DFT results

ωB97X-D3(BJ) gives gaseous SiF4(thf)⁻ (doublet, in loosely held pieces, anion of: tetrafluoro(tetrahydrofuran)silicon) (remark: the ion is at best metastable) a distance between the closest pair of silicon and fluorine atoms of 1.644 Å and a silicon–oxygen distance of 5.168 Å.
r2SCAN with half a core hole gives an O atom (neighbours In at 2.05 Å (which has 5 O), In at 2.08 Å (6 O), In at 2.11 Å (6 O)) in amorphous In-Ga-Zn oxide (In:Ga:Zn = 4:1:1) (defect-free, quenched sample 3, 1 eV broadening, energy scale calibrated to ZnO's measured peak) (remark: not checked against measurements; a learned potential made the glass) an absolute height of the 1st of 2 peaks in the oxygen K-edge absorption spectrum of 0.96 Mb and an O K-edge XAS peak cross-section (peak 2 of 2) of 0.90 Mb.
r2SCAN meta-GGA gives Ti in an interstitial position in alpha-Si₃N₄ (remark: the spin is unsure; a lower state may be missing) an unpaired electron count at charge +3 of 1, an unpaired electron count at charge +2 of 2, an unpaired electron count at charge +1 of 3, an unpaired electron count at charge 0 of 0.0, an unpaired electron count at charge -2 of 0.0 and an unpaired electron count at charge -3 of 1.
RPBE//rev-vdW-DF2 predicts that *SiH₂F → *SiH₂ + *F on t-WSi₂(112) (tetragonal phase, Si-terminated) (remark: not checked against measurements) has a ΔrE for separately adsorbed species of -0.36 eV.
r2SCAN meta-GGA gives an O atom (bonded to 2 In and 2 Zn; 3.01 Å from the defect) at interstitial H (charge -1; as a hydroxyl; nearest metals In at 2.5 Å, Zn at 2.7 Å, In at 2.8 Å, In at 2.8 Å and In at 3.1 Å) in amorphous In-Ga-Zn-O (In:Ga:Zn = 2:1:3) (remark: not checked against measurements; a learned potential made the glass; it may ionize in a larger cell; metals trap two of the electrons, and in HSE06 such forms are almost never as stable as charge +1; includes a lasting rearrangement of the glass; without the cell's charged background, about 0.2 eV higher per unit of positive charge; with the core hole its sign may differ) an initial-state O 1s binding energy relative to the average for oxygen in the defect-free film of 0.06 eV and an O 1s BE shift (initial state only, same atom, defective minus pristine) of 0.10 eV.
DD-PBE0 on HSE06 geometries predicts that interstitial N in monoclinic ZrO2 (space group P21/c) (charge 0, spin 1/2, about C1 symmetry) (remark: this charge is never the stable one) has a N↑ − N↓ summed over all N atoms of 0.69 electrons, a N↑ − N↓ summed over all O atoms of 0.32 electrons and a N↑ − N↓ summed over all Zr atoms of -0.01 electrons.
r2SCAN+rVV10 gives a substrate-free HfO₂ film with a thickness of 6 cation layers, cut parallel to the (011) plane of the polar Pca21 crystal (c-axis polarization, 37 Å² cell, 3 H₂O added to each surface, 1 H⁺ relocated from the positively poled to the negatively poled surface) (remark: not checked against measurements) a film-center polar displacement along the bulk polar direction divided by the bulk polar displacement of 106 %, a magnitude of the in-plane relative cation–anion displacement in the middle of the slab of 0.204 Å and a polar displacement Δz (cation minus anion) in the central layers of the slab, toward the positive surface of 0.226 Å.
rev-vdW-DF2 predicts that Hf(MeCp)2Me(OMe) adsorbed on TiN(111), with a full layer of O in the places of the next N (non-dissociative adsorption, θ = 0.68 nm⁻²) (remark: not checked against measurements; an idealized termination; a bond of the surface opens) has an energy of adsorption, negative when adsorption is favorable of -1.49 eV.